Calculated properties

ordered Hf$_{0.5}$Zr$_{0.5}$O$_2$ (Pc), F$_{O}$–N$_{O}$ center, polar orthorhombic phase, Hf and Zr in alternate (001) planes, charge -1, spin 1/2, on the O site with 1 Hf and 2 Zr at a mean 2.11 Å and the O site with 2 Hf and 2 Zr at a mean 2.19 Å, about C1 symmetry by HSE06 => total net spin on fluorine atoms 0.02 electrons, total net spin on hafnium atoms 0.12 electrons, total net spin on nitrogen atoms 0.00 electrons, total net spin on oxygen atoms 0.28 electrons, total net spin on zirconium atoms 0.58 electrons